Computed values

formula	system	functional	remark	¹¹⁵In quadrupolar coupling constant C_Q [MHz]
amorphous InGaZnO_x (In/Ga/Zn molar ratio 1/4/1)	In atom (bonded to 5 O; to 6 O without the defect; 2.77 Å from the defect) at an O vacancy (charge +2; the missing O was bonded to 1 In, 1 Ga and 1 Zn; nearest metals Ga at 2.0 Å, Zn at 2.3 Å, In at 2.8 Å, Ga at 3.1 Å and Zn at 3.1 Å)	LAK on r2SCAN geometries	such values missed their lab check, which had only other elements; a learned potential made the glass; includes a lasting rearrangement of the glass	143